crystal  space group  experiment  functional  remark  heat of formation [eV/atom]
Bi3GeS7Sb  P3m1  -  r²SCAN+rVV10  doubtful: it includes the strain energy of another functional's geometry  -0.39
IMgScSe2  P2/m  -  r²SCAN  doubtful: it includes the strain energy of another functional's geometry  -1.32
Al3As5Ga3P  P3m1  -  PET-OMat-S+D3(BJ) (machine-learned potential)  -  -0.37
Nb2ZrTi2N5  Cm  -  r²SCAN  doubtful: it includes the strain energy of another functional's geometry  -1.58
Cs4HgNi3F12  R-3m  -  GGA-PBEsol  -  -2.11
MgO6Zn5  Cm  -  GGA-PBE  -  -1.64
BaBiNaO6Zr  P4_2/mmc  -  GGA-PBE  -  -2.20
NiTe2  P6_3/mmc  NiTe2 (P-3m1): formation enthalpy -21 kcal/mol (298 K)  LDA  -  -0.02
HgLiSi12  P6/mmm  -  GGA-PBEsol  doubtful: it relaxed to a cell whose proportions differ from the given one's by over 8%  0.56
ILuPTl  R3m  -  PET-OMat-S+D3(BJ) (machine-learned potential)  -  -1.05
AuNiPdSn  P3m1  -  r²SCAN  doubtful: it includes the strain energy of another functional's geometry  0.19
ordered Ba0.5Ca0.5TiO3  Amm2  -  r²SCAN  -  -3.44
Ni3Si5Bi  P3m1  -  GGA-PBEsol  -  -0.32
Al7Si  P4/mmm  -  optB86b-vdW  -  0.05
HfS2Se2W  P3m1  -  r²SCAN+rVV10  doubtful: it includes the strain energy of another functional's geometry  -1.05
SnSi5C4Ge2  P3m1  -  PET-MAD-S 1.6 (machine-learned potential)  -  0.32